{"compound": "Ag2NiMnO4", "space_group": "P2/m, #10", "method": "r2SCAN+U", "atomic volume [A^3/atom]": 12}